DFT results

| Crystal | Space group | Case | Functional | Remark | Formation enthalpy [eV] |
|---|---|---|---|---|---|
| hexagonal ordered InGa0.5Al0.5O3 | P-6m2 | neutral Vac_O (next to 3 Al), 30-atom simulation cell, with respect to the elemental phases | PBE+D3(BJ) | doubtful: it includes the strain energy of another functional's geometry | 6.4 |
| monoclinic ScGa2Al3N6 | C2/m | neutral Sc_Ga, 36-atom simulation cell, with respect to the elemental phases | GGA-PBEsol | doubtful: it includes the strain energy of another functional's geometry | -3.6 |
| orthorhombic ordered AgTiSi0.5Ge0.5 | Pmn21 | neutral Ti_Ag (next to 2 Ag, 3 Ge, 1 Si and 6 Ti), 24-atom simulation cell, with respect to the elemental phases | GGA-PBEsol | - | -1.1 |
| trigonal ordered Sn0.2Si0.8C | P3m1 | neutral Vac_Si (site 2 of 4), 40-atom simulation cell, with respect to the elemental phases | LDA | doubtful: it includes the strain energy of another functional's geometry | 7.2 |
| SbSeI | Pnma | neutral Se vacancy, 24-atom cell, from the pure elements | SevenNet-0 (machine-learned potential) | doubtful: it includes the strain energy of another functional's geometry | 1.0 |
| HfSn2S4Se2 | - | neutral Se vacancy (next to 3 Sn) in a sheet, 27-atom cell, from the pure elements | GGA-PBE | - | 0.8 |
| monoclinic ordered GeS0.5Te0.5 | Cm | neutral Vac_Ge (6-fold site), 36-atom simulation cell, with respect to the elemental phases | revTPSS | doubtful: it includes the strain energy of another functional's geometry | 0.8 |
| triclinic ordered Sb2S0.5Se1.5Te | P1 | neutral Vac_Se (site 3 of 3), 30-atom simulation cell, with respect to the elemental phases | optB88-vdW | - | 1.5 |
| tetragonal WReO6 | P4/mmm | neutral Cu_i, 32-atom simulation cell, with respect to the elemental phases | GGA-PBE | - | 1.3 |
| monoclinic KO3Cl | - | neutral Vac_O (2-fold site), 40-atom simulation cell, with respect to the elemental phases | r²SCAN | doubtful: it includes the strain energy of another functional's geometry | 1.1 |
| orthorhombic ordered Y2Se0.5S0.5Te2 | Imm2 | neutral O_i, 30-atom simulation cell, with respect to the elemental phases | r²SCAN+D3(BJ) | doubtful: it includes the strain energy of another functional's geometry | -3.9 |
| orthorhombic ordered Sn0.125Si0.375Ge0.5 | Pmm2 | neutral Vac_Ge (next to 2 Si and 2 Sn), 32-atom simulation cell, with respect to the elemental phases | GGA-PBEsol | - | 1.9 |
| SnSiC2 | P63mc | neutral Si interstitial, 32-atom cell, from the pure elements | GGA-PBE | - | 6.2 |
| α-diniobium carbide | Pnma | neutral Vac_C, C-rich case, periodic cell with 24 atoms | PET-OMat-S (machine-learned potential) | - | 2.5 |
| cubic IrSi2 | Fm-3m | neutral N_i, Si-rich case, periodic cell with 48 atoms | GGA-PBEsol | - | 0.8 |
| hexagonal Ba3ZrRu2O9 | P63/mmc | neutral Vac_O (next to 2 Ru), 30-atom simulation cell, with respect to the elemental phases | GGA-PBEsol | - | 3.7 |